Li2CuBiS4 (Pc) | HSE06 hybrid DFT | theoretical band gap 0.91 eV
VSSe (P6$_3$mc, hexagonal) | rev-vdW-DF2 (remark: not the ground state; doubtful) | theoretical band gap 0.00 eV
Rh$_3$In$_4$ (R$\bar{3}$m, rhombohedral) | HSEsol | theoretical band gap 0.00 eV
TaCo (R$\bar{3}$m, rhombohedral) | vdW-DF-C09 | theoretical band gap 0.00 eV
C$_{10}$H$_{10}$Br$_4$ (P2$_1$/c, monoclinic), at 6 GPa | r²SCAN+D3(BJ) | theoretical band gap 2.74 eV
titanite-type CaGe2O5 (C2/c), -2.4% biaxial strain in the (100) plane | HSE06 hybrid DFT | theoretical band gap 5.07 eV
CH$_4$N$_2$Se (P4/nmm, tetragonal), at 0.5 GPa | evGW0@r²SCAN | theoretical band gap 6.77 eV
AgGaSe$_2$O$_8$ (C2/m, monoclinic) | HSE12s | theoretical band gap 3.71 eV
ZrAgSi (I4/mmm) | DFT (PBEsol) | theoretical band gap 0.00 eV
Ca3In2Ge4 (C2/m) | WC | theoretical band gap 0.00 eV
rhodium (R$\bar{3}$m, rhombohedral), at 3 GPa | TASK | theoretical band gap 0.00 eV [experiment: Rh (Fm-3m) at ambient pressure: band gap = 0 eV (a metal, no gap)]
Ni$_2$Cu$_2$InSb (P$\bar{6}$m2, hexagonal) | WC | theoretical band gap 0.00 eV